crystal, functional, remark, energy of the substitutional H above the most stable state of H there [eV], energy of the interstitial H above the most stable state of H there [eV]
H diffusion along the (11-21)[1-100] symmetric tilt grain boundary in hcp Ti, r²SCAN, this method missed its lab check, 1.44, 0.00